Simulation summary

Within mBEEF, ScAg2Ga2 in I4/mmm, #139 (cell parameters taken from YAg2Ga2) (remark: doubtful: a control may not isolate what it is meant to, or may not be quite as described) is found to have an electronic density of states near the Fermi level (within about 0.2 eV) of 0.528 states/eV per atom.
Au5Pd in P4/mmm was studied in PBEsol, where its electronic density of states near the Fermi level (within about 0.2 eV) equals 0.338 states/eV per atom.